First-principles data

## S substituting for Ir at the Σ3 (111)[1-10] symmetric tilt grain boundary in CsCl-type IrAl, one solute atom per 0.62 nm²
RPBE results
remark: not checked against measurements; the solute relaxes over 1 Å off that site
ΔE_seg for the lowest-energy segregation site, bulk IrAl substitutional reference (negative = attractive): -2.22 eV